Computed values

r²SCAN gives orthorhombic AlFe5Si4 [Cmmm] a ρ of 6.73 g/cc, a signed distance to the hull of all other phases (positive above) of 7 meV/atom, a cohesive energy (E_coh) of 4.85 eV atom⁻¹ and a density of states at the Fermi level of 0.16 per eV per atom.